DFT results

r2SCAN with HSE06 band edges run on beta-Ga2O3, nitrogen interstitial defect (N_i) (remark: further charges may be stable) finished: transition level above valence band (+3/+2) = 1.49 eV, transition level below conduction band (+3/+2) = 2.69 eV, transition level above valence band (+2/+1) = 1.61 eV, transition level below conduction band (+2/+1) = 2.57 eV, transition level above valence band (+1/0) = 2.13 eV, transition level below conduction band (+1/0) = 2.05 eV